DFT results

Mn5Rh (P4/mmm) was studied in GGA-PBEsol, where its bulk modulus B equals 191 GPa.

TaNb2WC4 (R3m) was studied in r²SCAN, where its bulk modulus B equals 334 GPa.

Within PET-OMat-S (machine-learned potential), Ag2Cu3CoSn2 (Pm) is found to have a bulk modulus B of 97 GPa.

KTlBr2 (R-3m) was studied in SevenNet-0 (machine-learned potential), where its bulk modulus B equals 13 GPa.

Within MACE-MPA-0 (machine-learned potential), Hf2Ti2Si3 (C2/m) is found to have a bulk modulus B of 141 GPa.

Ba2HfSe4 (I4/mmm) was studied in PET-MAD-S 1.6 (machine-learned potential), where its bulk modulus B equals 48 GPa.

NiAs-type CrS (at the lattice parameters of TiS) was studied in r²SCAN, where its bulk modulus B equals 23 GPa.

Within optPBE-vdW, Hf2OsAl3 (P63/mmc) is found to have a bulk modulus B of 155 GPa.